Calculated properties

formula; case; theory; remark; median over 5 cells of the minimum solution energy (relative to the free gas, negative if bound) [eV]
amorphous La2Si2O7 network; one Ar atom; r2SCAN on r2SCAN+rVV10 geometries; "not checked against measurements; a learned potential made the glass"; 0.69
x = 1.75 composition of a-SiOₓ modeled by Si40O70; one He atom; PBE0-D3(BJ) on r2SCAN+rVV10 geometries; "not checked against measurements; the glass is a bond-switching model; in some cells a structure isn't fully relaxed"; -0.06
amorphous In2O3 network; one H2 molecule; r2SCAN on r2SCAN+rVV10 geometries; "not checked against measurements; a learned potential made the glass; for the intact gas, which may also react with the glass"; 0.48
amorphous Sc2O3 network; one Ne atom; r2SCAN on r2SCAN+rVV10 geometries; "not checked against measurements; a learned potential made the glass"; 0.91